Calculated properties

## clean Si(001)-2×1, with its top layer of As, neutral P atom on Si's site, 2.36 nm² cell
HSE06-D3(BJ)//r2SCAN+rVV10 results
remark: r2SCAN+rVV10 missed its lab check; its electronic state is in doubt
E(layer 2) − E(layer 9): 0.32 eV
E_seg, 9th → 3rd layer, between dimer rows (negative if favorable): 0.30 eV
E_seg(9→3), site below a dimer row, negative = favourable: -0.33 eV
E(layer 4, between dimer rows) − E(layer 9): 0.19 eV
segregation energy from layer 9 to layer 4 (beneath a dimer row), negative if favorable: -0.22 eV
E(layer 6) − E(layer 9): -0.01 eV

## chlorine-terminated Si(001)-2×1 surface, neutral S atom on Si's site, 2.36 nm² cell
HSE06-D3(BJ)//r2SCAN+rVV10 results
remark: r2SCAN+rVV10 missed its lab check; its electronic state is in doubt; the dopant has lost some of that site's bonds
E(layer 2) − E(layer 9): -0.47 eV

## clean Si(001)-2×1 whose outermost atomic layer is P, neutral P atom on Si's site, 2.36 nm² cell
rev-vdW-DF2//r2SCAN+rVV10 results
remark: r2SCAN+rVV10 missed its lab check
E(layer 2) − E(layer 9): 0.27 eV
E_seg, 9th → 3rd layer, between dimer rows (negative if favorable): 0.27 eV
E_seg(9→3), site below a dimer row, negative = favourable: -0.36 eV
E(layer 4, between dimer rows) − E(layer 9): 0.19 eV
segregation energy from layer 9 to layer 4 (beneath a dimer row), negative if favorable: -0.19 eV
E(layer 6) − E(layer 9): 0.02 eV